Simulation summary

Formula, System, Method, Remark, Result
Ge on Si's site near the interface of pseudomorphic Si0.75Ge0.25 on Si(001), "2.0 Å into the Si from interface 1, at a site bonded to 4 Si, Fermi level at the VBM of Si0.75Ge0.25, against Ge and Si", HISS, one site in one model; not checked against measurements, formation energy (q = 0) 0.01 eV
C on Si's site near the interface of SiO2 on 4H-SiC(1-100), "2.7 Å into the amorphous SiO2 from interface 1, at a site bonded to 4 O, Fermi level at the VBM of 4H-SiC, against graphite and Si", hybrid DFT (HSE06), one site in one model; not checked against measurements, formation energy (q = 0) 6.96 eV; formation energy (q = -2) 13.94 eV
Rh(cyclo[CCHCHCHCH]) adsorbed on Al/Rh-terminated RhAl(110) precovered with 4.9 AlCl per nm², in-plane cell area 1.01 nm², rev-vdW-DF2, this method missed its lab check on clean surfaces; an adsorbed state may be short-lived, "energy of formation from Rh(s), CH₄(g) and H₂(g) 4.86 eV; adsorption energy difference from the bare surface (positive if weaker) -1.41 eV"
Cu(CF2C(O)CHC(CF3)O) adsorbed on Al/Cu-terminated η2-CuAl(001) (axes b < c < a), -, RPBE//rev-vdW-DF2, the same calculation in rev-vdW-DF2 missed its lab check, formation energy w.r.t. Cu(s) + H₂O(g) + CH₄(g) + HF(g) + H₂(g) 10.23 eV
atomic hydrogen on the (211) surface of iridium precovered with 1.6 ethylcyclopentadienyl groups per square nanometer, in-plane cell area 1.82 nm², optB88-vdW//rev-vdW-DF2, the same calculation in rev-vdW-DF2 missed its lab check on clean surfaces, formation energy relative to H₂(g) -0.72 eV
SiH₂I adsorbate on a C54-type TiSi₂(111) slab with Si termination and 3.7 preadsorbed N(CH₃)₂ per nm², in-plane cell area 1.36 nm², rev-vdW-DF2, this method missed its lab check on clean surfaces, "ΔEf (vs. SiH₄(g), HI(g), H₂(g)) -1.05 eV; adsorption energy difference from the bare surface (positive if weaker) 0.44 eV"
NHN on the (100) surface of rhodium, -, r²SCAN+rVV10//rev-vdW-DF2, the same calculation in rev-vdW-DF2 missed its lab check, formation energy referenced to gas-phase NH₃ and H₂ 0.82 eV
a-HfO₂/a-Al₂O₃ interface with a nearby oxygen vacancy, "a-Al₂O₃ side, 4.1 Å from interface 1, site with 3 Al nearest neighbors, Fermi level at the valence band maximum of a-HfO₂, O₂ molecule reference", HISS, one site in one model; a nearby site is lower; a lower state of another sort isn't counted; a lower structure may be missing; not checked against measurements, formation energy (q = +2) -2.08 eV